Calculated properties

bulk monoclinic (P21/c) ZrO2, clamped to the polar phase's lattice in its (001) plane, twofold axis a along the polar phase's long axis by r²SCAN+rVV10 (remark: not checked against measurements) -> energy relative to the polar phase at that lattice -30 meV per formula unit
bulk monoclinic (P21/c) Hf0.5Zr0.5O2, ordered alloy, clamped to the polar phase's lattice in its (001) plane, twofold axis a along the polar phase's long axis by RPBE on r²SCAN+rVV10 geometries (remark: not checked against measurements) -> energy relative to the polar phase at that lattice -74 meV per formula unit